Task: estimate the MACE-MPA-0 (machine-learned potential) result for ZrTiSe3S (space group Amm2) (remark: doubtful: the cell and its end members may not have kept one structure).
Answer: mixing energy relative to ZrTiS$_{4}$ and ZrTiSe$_{4}$ in the Cmmm structure -5.263 meV atom⁻¹